Simulation summary

1. orthorhombic La2SnO5 (Pnma): r²SCAN formation energy from the elements -3.04 eV/atom
2. monoclinic Zn2Mn2GeO8 (C2/m): HSE calculated lowest direct bandgap 3.24 eV
3. rhombohedral BiGeTe3 (R-3): r2SCAN+rVV10 compression modulus 24 GPa
4. rhombohedral strontium nickelate (R32): r2SCAN+U+rVV10 average volume per atom 11.4 Å^3/atom
5. tetragonal ScRuSb (P4_2/mmc): r²SCAN calculated density 7.16 g/cm³, decomposition energy ΔE_d (compound minus competing phases) 185 meV/atom, cohesive energy per atom 4.92 eV/atom, density of states at the Fermi level 0.34 per eV per atom
6. monoclinic Ta8MoGa2Sn(11-2) slab (C2/c): r²SCAN specific surface energy 2.23 J/m2
7. trigonal titanium dioxide(11-21) slab (P321): r²SCAN specific surface energy 1.04 J/m2 [lab value: TiO2 (rutile, P42/mnm): mean surface energy = 2.2 J/m² (anhydrous surface)]
8. hexagonal Li10Pd2Au3 (P6/mmm): r²SCAN average volume per atom 14.4 Å^3/atom
9. cubic MoSI (F-43m), temperature: 900, bands: hse06, carriers: electrons, doping: 19: strained cells' stresses (r2SCAN) longitudinal elastic constant supplied to AMSET 94 GPa
10. rhombohedral BiGaO3 (R3c): GGA-PBEsol shear modulus 48 GPa, Young's modulus of elasticity 128 GPa
11. V2MoSi (P42/mmc), (110) surface: r²SCAN specific surface energy 2.93 J/m2
12. rhombohedral AlHfTe3 (R-3): r²SCAN formation energy from the elements -0.69 eV/atom